formula; space group; functional; remark; result
CsKGeSeS2; C2/m; r²SCAN+rVV10; -; "electrons per atom (filled shells, Cs 5p) 6.0; band centre from the valence band top (filled shells, Cs 5p) -7.58 eV; electrons per atom (filled shells, K 3p) 6.0; band centre from the valence band top (filled shells, K 3p) -13.00 eV; electrons per atom (filled shells, Ge 4s) 1.2; band centre from the valence band top (filled shells, Ge 4s) -9.53 eV"
La5Pd2Au5; C2/m; r2SCAN; metallic, and in good metals electrons carry most of the heat; "bulk over shear modulus 4.22; longitudinal sound speed 3.14 km/s; transverse sound speed 1.33 km/s; mean sound speed 1.51 km/s; Debye temperature 152 K; minimum lattice thermal conductivity 0.37 W/(m K)"
CaGa2MoO6; C2/c; r²SCAN+U; -; "shear modulus 54.3 GPa; Young's modulus 146 GPa; Poisson ratio 0.35; density 4.99 g/cm³; hydrostatic bulk modulus 157 GPa; universal anisotropy index 0.80"
Li2ZnSe2; P3m1; r²SCAN+rVV10; -; energy of formation -1.15 eV per atom
BaGa2Se2S2; Cccm; r²SCAN+rVV10; -; mean electron mass 0.43 electron masses
MgCo6As4; P-6m2; r2SCAN; -; "mean Bader basin volume (Mg) 5.7 Å³; mean Bader basin volume (Co) 11.4 Å³; mean Bader basin volume (As) 16.9 Å³"
PdCu6Zn2; C2/m; r2SCAN; -; "permittivity at 633 nm (ε1) -12; permittivity at 633 nm (ε2) 5.6"
Na2NbO3F; P4/nmm; r2SCAN; -; "energy above hull 57 meV/atom; cohesive energy 5.31 eV/atom; density 3.68 g/cm³"
Tc(CO)3(OH)·H2O; I-4; r²SCAN+rVV10 shifted to the HSE06 gap; -; "refractive index at long wavelengths 1.88; electronic permittivity 3.52; refractive index at 589 nm 1.93; birefringence at long wavelengths 0.007; birefringence at 589 nm 0.009; Abbe number 21"
FeRuRh2; P4/mmm; r2SCAN; -; net moment 0.00 μB per atom
SrZn2Si2; P4/nmm; r2SCAN; -; "absorption of a small sphere in water (400 to 700 nm) 9.2 μm²/μm³; absorption of a small sphere in water (700 to 1350 nm) 7.2 μm²/μm³"
HfCuSi; Pnma; r2SCAN; -; resistivity times mean free path along worst axis 23.2 ×10⁻¹⁶ Ω m²
CuPdTeO6; C2/c; r2SCAN; -; bulk modulus 126 GPa
PtRh3Se8; C2/m; r²SCAN+rVV10; -; "states at the Fermi level per eV per atom of its element (Pt 5d) 0.14; states at the Fermi level per eV per atom of its element (Rh 4d) 0.48; states at the Fermi level per eV per atom of its element (Se 4p) 0.45"
Sr2AuSi3; Fmmm; r2SCAN; -; energy of formation -0.69 eV per atom
Li2TlInS4; I-4; r²SCAN shifted to the HSE06 gap; -; "refractive index at long wavelengths 2.30; electronic permittivity 5.28; refractive index at 589 nm 2.49; birefringence at long wavelengths 0.000; birefringence at 589 nm 0.000; onset of direct absorption at 1 per μm 2.60 eV"